Calculated properties

| formula | symmetry | case | functional | remark | substitution energy [eV] |
|---|---|---|---|---|---|
| NbHf2S3Te3 | P3m1 | antimony-for-tellurium substitution (SbTe) (site 2 of 3), 1 in 12 | OFR2 | doubtful: it includes the strain energy of another functional's geometry | 1.2 |
| RhZrMg2 | F-43m | tin-for-magnesium substitution (SnMg) (next to 4 Mg and 4 Zr), 1 in 16 | r²SCAN+SOC | - | -1.0 |
| CaP | P-62m | Pb substituting for P (site 1 of 2), 1 in 18 | r²SCAN+rVV10 | - | 2.6 |
| Cu4Yb3Si4 | C2/m | arsenic-for-silicon substitution (AsSi) (6-fold site), 1 in 12 | DFT-HSE06 | doubtful: it includes the strain energy of another functional's geometry | -1.2 |